r2SCAN+rVV10 run on rhombohedral TiP2Se6 (space group R3) finished: Ti 3d orbital occupancy per atom = 2.6, occupied Ti 3d band centre relative to the VBM = -2.07 eV, P 3p orbital occupancy per atom = 3.0, Se 4p orbital occupancy per atom = 4.4, occupied Se 4p band centre relative to the VBM = -2.23 eV